Formula  Case  Functional  Remark  Mean energy of the Zr d level in the conduction band (above the valence band edge) [eV]  Bottom of the Zr d level in the conduction band (above the valence band edge) [eV]  Top of the Zr d level in the conduction band (above the valence band edge) [eV]  Filling of the Zr d level in the conduction band [%]  Share on Zr of the Zr d level in the conduction band [%]
β-Ga2O3 (C2/m) with Zr on 4.17% of the Ga sites (1.6×10²¹ cm⁻³)  periodic array of neutral dopants, site beside 6 O, at the undoped r2SCAN lattice, site symmetry m, no spin-orbit coupling  TASK on r2SCAN geometries  not checked against measurements  5.95  5.61  6.19  0.0  71
InGaZnO4 (R3m) containing 1.4×10²¹ cm⁻³ of Zr_Ga defects (11.1% of Ga sites)  Ga/Zn layer-ordered crystal, periodic neutral dopants, pristine r2SCAN cell, no SOC  LAK on r2SCAN geometries  not checked against measurements  5.04  4.79  5.31  0.0  60
Zr-doped β-Ga2O3 (C2/m, 2.5% of Ga sites substituted, 9.5×10²⁰ cm⁻³)  periodic supercell, dopant charge state q = 0, site next to 6 O, undoped r2SCAN cell parameters, SOC not included  DFT-r2SCAN  not checked against measurements  5.14  4.80  5.42  0.0  66
Zr-doped ZnO (P63mc, 1.39% of Zn sites substituted, 5.9×10²⁰ cm⁻³)  periodically doped with neutral impurities, r2SCAN cell parameters from before doping, excluding SOC  DFT-r2SCAN  not checked against measurements  4.05  4.02  4.16  0.0  66